DFT results

With GGA-PBEsol, we obtain for the [010] step on the (100) surface of Co (Fm-3m) (non-reconstructed (301) vicinal slab, 1 ML step height, 5.2 Å terrace width) (remark: such dipoles came out smaller than the few measured ones) a dipole moment per step-edge period μ_step (positive for a work function decrease) of 0.172 D.